Compound & System & Theory & C-N distance at the transition state (a bond that the reaction forms) [Å] & Lower bound on the transition state's imaginary frequency [cm-1] \\
\hline
TiN(100) (clean surface) & reaction acetone → C3H6O* (in which its C bonds to the surface's N), 1.16 nm² of surface per supercell & r2SCAN+rVV10 & 2.02 & 281 \\